First-principles data

At the r²SCANh level, Cu<sub>2</sub>CoSiO<sub>5</sub> (C2/m, #12) shows a formation energy of -1.68 eV atom⁻¹.
According to r²SCAN with the gap of HSE06, with independent particles, Be<sub>2</sub>(BO<sub>3</sub>)F (R-3c, #167) has a max. principal RI (λ = 1310 nm) of 1.50.
According to HSE06, on the structure from r²SCAN, of the electrons alone, at long wavelengths, CsTa(PO4)2 (C2/m) has a HSE06 birefringence of 0.072 and a HSE06 refractive index of 1.634.
According to Boltzmann transport at a constant relaxation time (r²SCAN's bands fitted to HSE06's, with spin-orbit coupling), Cu<sub>2</sub>MgGeTe<sub>4</sub> (I-42m, #121) (temperature: 300, bands: hse06, doping: 19) has a S (p = 10¹⁹ cm⁻³, T = 300 K, constant τ) of 251 uV/K, a conductivity mass of holes (p = 10¹⁹ cm⁻³, T = 300 K) of 0.47 m₀, a N<sub>v</sub>*K* for 10¹⁹ holes/cm³ at room temperature of 1.8, a peak thermoelectric power factor (PF) for holes at room temperature with a constant relaxation time of 10 fs of 5.1 μW/(cm K²), a maximum p-type power factor along the best axis at room temperature (τ = 10 fs) of 5.4 μW/(cm K²) and a p-type power factor anisotropy at room temperature (best-axis peak over worst-axis value at the same doping) of 1.1.
According to r2SCAN, Y<sub>3</sub>Au<sub>4</sub>Zn<sub>2</sub> (Imm2, #44) has a formation energy of -0.79 eV atom⁻¹.
At the r²SCAN with the gap of HSE06, with independent particles level, LuCu<sub>3</sub>S<sub>3</sub> (R-3, #148) shows a max. principal RI (λ = 1310 nm) of 2.92.
At the r²SCANh level, MnIn<sub>2</sub>F<sub>6</sub> (Imma, #74) shows a calculated E<sub>g</sub>^dir of 2.99 eV, a mass density of 3.96 g/cm^3 and an E<sub>hull</sub> (compound itself excluded from the hull) of 40 meV atom⁻¹.
At the HSE06 level, Ba2La3NdCu2O10 (Amm2, No. 38) (remark: 4f levels left out) shows a calculated E<sub>g</sub>^dir of 3.87 eV.
At the r2SCAN level, the (212) surface plane of Fe<sub>13</sub>Ge<sub>2</sub> (P-1, #2) shows a vacuum work function of 4.67 eV.
At the G0W0 from r²SCAN level, LiTl(CN)4 (P-43m) shows an onset of fast impact ionization (II) by conduction electrons in one-shot GW of 11.51 eV, a calculated G0W0 band gap used for the impact ionization rates of 9.98 eV, a fast impact ionisation onset E<sub>onset</sub> for holes (G₀W₀) of 15.4 eV and a hot-electron lifetime 15 eV above the conduction band edge (G0W0) of 2.42 fs.
At the r²SCAN+rVV10 level, the (10-11) surface plane of EuGe2-type CaSi<sub>2</sub> shows a vacuum work function of 3.64 eV.
At the r2SCAN level, weberite-type Y<sub>3</sub>TaO<sub>7</sub> (C222<sub>1</sub>, #20) shows an incompressibility of 148 GPa.
According to r²SCAN+rVV10, Ca<sub>4</sub>Fe<sub>9</sub>O<sub>17</sub> (C2, #5) has a cell volume per atom of 11.5 Å^3/atom.
At the r2SCAN level, Ag<sub>2</sub>O<sub>3</sub> (Fdd2, #43) shows a minimum principal piezoelectric strain coefficient for a field along the polar axis of -2.2 pC/N, a max. thickness-shear k² of 1.3 %, a max. clamped-film piezoelectric constant e31,f of 0.29 C/m² and a max. harvester FoM e<sub>31</sub>,f²/ε of 1.1 GPa.
According to r²SCAN+rVV10, Mo<sub>3</sub>Al<sub>2</sub>GeSi<sub>3</sub> (I4mm, #107) has a formation energy of -0.33 eV atom⁻¹.
According to G0W0 from r²SCAN, ordered MgSe<sub>0.5</sub>S<sub>0.5</sub> (R-3m, #166) has a G0W0 Fermi surface complexity factor for holes of 1.8, a G₀W₀ quasiparticle hole mass in the direction of smallest mass of 0.46 m₀, a G0W0 hole effective mass along the heaviest direction of 6.65 m₀, an assured Fermi surface complexity factor for holes from G0W0 of 1.8 and an assured DOS mass m<sub>d</sub>* for holes from G₀W₀ of 0.99 m₀.
At the r2SCAN level, ordered TiGe<sub>1.5</sub>Si<sub>0.5</sub> (Amm2, #38) shows a cell volume per atom of 15.6 Å^3/atom.
According to r2SCAN, the (011) surface of Mo5GaC2 (Immm) has a vacuum work function of 4.12 eV.
At the r²SCAN+U level, MnSnF<sub>4</sub> (P-1, #2) shows a cell volume per atom of 14.6 Å^3/atom.
According to strained cells' stresses (r²SCAN+rVV10), CdI2-type GeI2 (P-3m1) has a P-wave modulus (AMSET input) of 32 GPa.
According to HSE06+D3, SrLu<sub>2</sub>S<sub>4</sub> (Pnma, #62) has a calculated E<sub>g</sub>^dir of 2.55 eV, a mass density of 5.95 g/cm^3 and an E<sub>hull</sub> (compound itself excluded from the hull) of -56 meV atom⁻¹. Experimentally, it has a density of 5.84 g/cm³ (CaFe2O4 type, X-ray density).
At the r²SCAN's bands fitted to HSE06's (with spin-orbit coupling) level, orthorhombic MgGeN<sub>2</sub> shows an E<sub>g</sub> used (HSE06+SOC) of 4.14 eV.
According to r²SCAN+rVV10, the (331) surface of In7AlAs8 (F-43m) (remark: may be polar) has a surface energy of 0.88 J/m^2.
At the r2SCAN level, the (10-10) surface plane of Zr<sub>4</sub>TlC<sub>3</sub> (P6<sub>3</sub>/mmc, #194) shows a vacuum work function of 3.53 eV.